Computed values

Crystal & Space group & Functional & Mean bond length between the Bi site and its 12 nearest neighbours [angstrom] \\
\hline
Bi2CuAgNi4 & No. 6 & GGA-PBEsol & 3.047 \\
AuAg7InBi & Pm & GGA-PBEsol & 3.376 \\